When orthorhombic CoP2 in Pbca is calculated with r2SCAN, the heat of formation is -0.5 eV per atom.